Compound & Space group & Theory & Direct optical absorption onset E_onset at 1 μm⁻¹ [eV] & Calculated E_onset − Eg [eV] & Direct optical absorption onset E_onset at 10 μm⁻¹ [eV] & Direct optical absorption coefficient α at λ = 589 nm [per μm] & η_max of an ideal 0.5 μm thick solar cell (direct transitions only) [%] \\
\hline
BaBiO5As & C2/m, monoclinic & r²SCAN shifted to the HSE06 gap & 4.61 & 0.35 & 5.09 & 0.00 & 0.0 \\
BaRh2Se4O12 & P2/c, monoclinic & r²SCAN shifted to the HSE06 gap & 3.58 & 0.18 & 3.80 & 0.00 & 1.0 \\